Simulation summary

formula; space group; functional; remark; energy of mixing from ZrWSn2S8 and ZrWSn2Se8 in the C2/m structure [meV/atom]
ZrWSn2Se3S5; P1; HSE06; doubtful: the cell and its end members may not have kept one structure; -9.641